DFT results

Q: What does DFT-PBEsol give for perovskite-type PbTiO₃ ((001) film at -2% biaxial strain, space group P4mm) (remark: not checked against measurements)?
A: The strain energy relative to the stress-free cell is 8.4 meV per formula unit and the mean in-plane stress (positive if tensile) is 1.8 GPa.

Q: What does B3LYP-D4/C-PCM give for the third transition state in the aqueous cleavage of the Si-O bond of SiF3-OSi(OSiH3)3 (a cluster model of SiO2) by HF (3 further explicit waters, etchant at 1 mol/L, associative path; at this point: H transfer)?
A: The Si-O distance (bond to the leaving group) is 1.814 Å and the magnitude of the imaginary frequency is 477 cm-1.

Task: estimate the rev-vdW-DF2 result for adsorbed Ta(HBr)NBr on ε-TaN(101̄1) (N termination) (remark: some starts fell apart, so it may be short-lived).
Answer: net Bader charge on the adsorbate -0.83 e, work function change on adsorption (one adsorbate per 1.12 nm²) -0.33 eV and highest harmonic wavenumber of the adsorbate 2069 cm-1

Task: estimate the RPBE ΔSCF on r2SCAN+rVV10 geometries result for a Mo atom (bonded to 6 F) of intact adsorbed MoF6 on bare Co(0001) surface (coverage 1.19 per nm²) (remark: not checked against measurements; at best metastable, as a reacted form is lower; about the mean of a spin-split line; less sure for a transition metal in a compound).
Answer: core-level Mo 3d5/2 binding-energy shift (relative to Mo bonded to 6 F in gaseous MoF6, after adding the adsorbate-free surface's work function) -8.14 eV

Task: estimate the DD-r2SCAN result for N(O) in beta-Ga₂O₃ (C2/m) (on the O site with 3 Ga neighbours at a mean 1.87 Å, net spin 1 μB at charge 0 and 0 μB at charge -1, in a metastable form at charge -1) (remark: such values missed their lab check).
Answer: relaxation energy (charge 0, from the geometry of charge -1) 1.14 eV, Huang Rhys factor (charge 0, from the geometry of charge -1) 24, effective phonon energy (charge 0, along the 0/-1 configuration coordinate) 42 meV, relaxation energy (charge -1, from the geometry of charge 0) 1.17 eV, Huang Rhys factor (charge -1, from the geometry of charge 0) 24 and effective phonon energy (charge -1, along the 0/-1 configuration coordinate) 44 meV

Q: What does RPBE//r2SCAN+rVV10 give for the reaction O-SiMe3* + Hf(NEtMe)4 → O-Hf(NEtMe)3* + SiMe3(NEtMe) (inhibitor's displacement; following O-H* + SiMe3(NMe2) → O-SiMe3* + HNMe2; the grafted Si is bonded to one O of the surface) on α-cristobalite SiO₂(101) with 4.9 Q3 silanols (single Si-OH) per nm² (1.63 nm² cell) (remark: not checked against measurements; a higher saddle may lie on the way; includes a rearrangement after desorption)?
A: The overall barrier (largest rise from any state to a later one, desorption included) is 4.39 eV.

Task: estimate the ωB97M-V//ωB97X-D3(BJ) result for the gas-phase dissociative ionization e⁻ + Zr(OH)2 → Zr(OH) + OH⁺ + 2 e⁻ (remark: not checked against measurements; a ground state's spin is unsure).
Answer: thermochemical threshold energy at 0 K 18.30 eV

Task: estimate the PBEsol + Landauer transport result for the asymmetric 38.8° grain boundary (-8 -11 10)/(16 -5 -2) (Σ95) in CsCl-type RuAl (remark: the same calculation in r2SCAN missed its lab check on pure metals' clean boundaries; a form of nearly equal energy has another resistance).
Answer: specific resistance 1.44 fΩ m², mean electron reflection probability (incident from the (-8 -11 10) grain) 66.8 %, mean electron reflection probability (incident from the (16 -5 -2) grain) 65.1 % and Landauer conductance per area 0.4589 ×10¹⁵ S/m²

Q: What does HSE06 on r2SCAN geometries give for an O atom (of a hydroxyl; neighbours Ga at 1.96 Å (which has 3 O), Zn at 1.99 Å (4 O), In at 2.30 Å (5 O); H at 1.035 Å; 1.04 Å from the defect) at an O vacancy holding two H (charge +2; as one H on metal and a hydroxyl; the missing O was bonded to 2 In and 2 Ga; nearest metals Ga at 1.8 Å, Ga at 2.2 Å, In at 2.4 Å, In at 2.5 Å and Zn at 3.5 Å) in a-InGaZnO (In:Ga:Zn = 4:2:3) (remark: such values missed their lab check; a learned potential made the glass)?
A: The quadrupole coupling C_Q of ¹⁷O is -2.51 MHz and the field-gradient asymmetry η is 0.27.

Q: What does transition-state theory on PBE0-D3(BJ) on r2SCAN+rVV10 geometries give for one CO2 molecule in phosphosilicate glass with one P to eight Si (modelled as Si32P4O74) (remark: not checked against measurements; the glass is a bond-switching model; uncertain by an order of magnitude or more; a real film may be far more permeable; in some cells what the saddle joins is unconfirmed, or the barrier is only a lower bound for its path)?
A: The log10 of the permeability in mol/(m s Pa) (dilute gas, 200 °C, median over 5 cells) is -24.8, the log10 of the permeability in mol/(m s Pa) (dilute gas, 400 °C, median over 5 cells) is -22.1 and the log10 of the permeability in mol/(m s Pa) (dilute gas, 900 °C, median over 5 cells) is -19.3.

Q: What does RPBE-D3//r2SCAN+rVV10 give for CF₃ adsorption on OH- and H-covered Si(100)-2×1, one OH and one H per dimer, all OH on the same side of the row (coverage 0.85 per nm², intact) (remark: not checked against measurements; at best metastable, as a reacted form is lower in r2SCAN+rVV10; a bond of the surface opens)?
A: The adsorption energy (negative if bound) is -0.74 eV.

Task: estimate the ωB97M-V//ωB97X-D3(BJ) result for gaseous TaMe2 (name: dimethyltantalum) (remark: a ground state's spin is unsure).
Answer: Ta 5d share of the extra electron's orbital in the relaxed anion 96 % and root-mean-square radius of the extra electron's orbital in the relaxed anion 1.5 Å

Task: estimate the r2SCAN+rVV10 result for the reaction C (adatom) + Si (top layer) → C (top layer) + Si (adatom) (an adatom's exchange into the top layer) on clean Si(001)-2×1, strained by −1.5% in its plane (2.29 nm² cell) (remark: not checked against measurements).
Answer: reaction energy -0.46 eV

Q: What does DFT-r2SCAN give for antipolar orthorhombic Pbca ZrO₂ with a nickel cation fraction of 9.38% and a compensating oxygen-vacancy concentration of 4.69% of O sites (stress-free, one quasi-random Zr29Ni3O61 cell) (remark: not checked against measurements)?
A: The shortest edge of the pseudocubic cell is 5.063 Å, the middle edge of the pseudocubic cell is 5.133 Å and the longest edge of the pseudocubic cell is 5.203 Å.

Task: estimate the ωB97M-V//ωB97X-D3(BJ) result for gaseous GaEt2Cl (name: chlorodiethylgallium) (remark: not checked against measurements).
Answer: adiabatic ionization energy 8.74 eV, adiabatic electron affinity 0.47 eV and anion vertical detachment energy 1.47 eV

Task: estimate the HSE06 ΔSCF on r2SCAN geometries result for an In atom (neighbours O at 2.07, 2.08, 2.16 and 2.27 Å; H at 1.89 Å; nearest metal Ga at 2.95 Å; 1.89 Å from the defect) at interstitial H (charge -1; as H on metal; nearest metals In at 1.9 Å, In at 2.0 Å, Ga at 2.6 Å, In at 2.9 Å and Ga at 3.4 Å) in a-InGaO (In:Ga = 1:1) (remark: not checked against measurements; a learned potential made the glass; usually not the lowest form at this charge; includes a lasting rearrangement of the glass; without the cell's charged background, about 0.2 eV higher per unit of positive charge).
Answer: core-level In 3d binding-energy shift (relative to its element's mean in the defect-free film) 0.19 eV

Task: estimate the LC-ωPBE-D3(BJ)/SMD//B3LYP-D4 result for Si-Si bond oxidation in an aqueous medium with ClO⁻ as the oxidant (silicon represented by a Si(SiH₃)F₂-SiH₃ cluster) (3 further explicit waters, etchant at 1 mol/L, multistep oxidation) (remark: this method missed its lab check; the change with temperature is unreliable; rough, as its top isn't a saddle).
Answer: log10 of the Eyring rate per bond in s⁻¹ (80 °C, 1 mol/L of etchant) 5.0

Q: What does LAK on r2SCAN geometries give for a Zn atom (bonded to 4 O; 2.84 Å from the defect) at interstitial H (charge +1; as a hydroxyl; nearest metals Zn at 2.6 Å, Ga at 2.7 Å, In at 2.7 Å, Zn at 2.7 Å and Zn at 2.8 Å) in a-InGaZnO₄ (cooling rate 270 K/ps) (remark: such values missed their lab check; a learned potential made the glass)?
A: The quadrupole coupling C_Q of ⁶⁷Zn is 22.0 MHz.

Q: What does TASK give for extra H atom at an interstitial site near the amorphous SiO₂/amorphous InGaZnO₄ interface (1.9 Å into the amorphous InGaZnO4 from interface 2, bonded to 1 O at charge +1, bonded to 1 Zn at charge -1) (remark: one site in one model; a metastable level in HSE06; the glass itself may hold the carrier; the H stays a proton, with its electrons on the stack's own atoms; the same calculation in HSE06 missed its lab check)?
A: The transition level above valence band of amorphous InGaZnO4 (0/-1) is 1.56 eV.

Task: estimate the LAK on r2SCAN geometries result for an In atom (bonded to 6 O; 3.91 Å from the defect) at an O vacancy (charge 0; the missing O was bonded to 2 In and 2 Zn; nearest metals Zn at 1.6 Å, In at 1.9 Å, In at 2.2 Å, Zn at 2.4 Å and In at 3.5 Å) in amorphous In-Ga-Zn oxide (In:Ga:Zn = 2:1:1) (remark: such values missed their lab check, which had only other elements; a learned potential made the glass; the sign means little, as η is near 1).
Answer: quadrupole coupling C_Q of ¹¹⁵In 227 MHz

Task: estimate the DFT-r2SCAN result for an O atom (neighbours Ga at 1.83 Å (which has 3 O), Ga at 1.94 Å (4 O), Zn at 2.07 Å (4 O); 1.97 Å from the defect) at an O vacancy holding one H (charge +1; as H on metal; the missing O was bonded to 3 Ga; nearest metals Ga at 1.7 Å, Ga at 1.9 Å, Ga at 2.0 Å, Zn at 3.5 Å and Zn at 3.5 Å) in a-InGaZnO (In:Ga:Zn = 1:3:2) (remark: not checked against measurements; a learned potential made the glass; without the cell's charged background, about 0.2 eV higher per unit of positive charge; with the core hole its sign may differ).
Answer: initial-state O 1s binding-energy shift (relative to its element's mean in the defect-free film) 0.34 eV and initial-state O 1s binding-energy shift (relative to the same atom without the defect) 0.81 eV

Task: estimate the transition-state theory on RPBE//r2SCAN+rVV10 result for the etch step NF3(g) → 3 F (each on 3 Ti) + N (on 3 Ti) (NF3 breaking its N-F bond) on pristine Ti(0001) surface (1.19 nm² cell) (remark: not checked against measurements; its electronic state is in doubt; r2SCAN+rVV10's magnetism here may be an artefact).
Answer: log10 of the rate of crossing the barrier in s⁻¹ (from the gas at 1 Torr, per free site, 600 °C) 2.1

Q: What does B2GP-PLYP-D3(BJ)//ωB97X-D3(BJ) give for the gas-phase electron-impact dissociative ionization CH₃F + e⁻ → F⁺ + CH₃ + 2e⁻ (remark: this method's mean absolute error is over its lab check's limit)?
A: The thermochemical threshold energy at 0 K is 21.98 eV.

Q: What does RPBE ΔSCF on r2SCAN+rVV10 geometries give for a C atom (in C8H27MoN4; bonded to 3 H and N; one of 8 alike) of reacted Mo(NMe2)4 (turned into C8H27MoN4 (with H3 from the slab, on O)) on (111)-oriented TiN with O on every N site of the next growth layer and H attached to one of every three such O atoms (coverage 1.08 per nm²) (remark: its lab check passed, but had no case like this; an idealized termination; other products may be lower; the hole is probably overscreened in this small cell)?
A: The core-level C 1s binding energy (from the Fermi level, calibrated to one measured line) is 286.33 eV.